Computed values

We ran LDA on Na3SbAs2Cl2 in Fmm2 (at 1.5 GPa) and found that its V/N is 21.6 Å3/atom.
We ran LAK on trigonal C3 Pb1 Si2 in P3m1 (P = 6 GPa) and found that its V/N is 12.7 Å3/atom.